Computed values

DD-PBE0 on HSE06 geometries predicts that titanium at an interstitial site in ZB AsGa (charge +2, spin 1, about C3v symmetry, nucleus: As with 4 Ga at 2.49 to 2.56 Å and 1 Ti at 2.80 Å, 2.8 Å from the atom with the most spin, mean of 3 alike) (remark: the isotropic part lacks core polarization) has an isotropic hyperfine coupling to arsenic-75 of -7.56 MHz and an axial component T of the As-75 hyperfine tensor (A∥ = a_iso + 2T) of 3.89 MHz.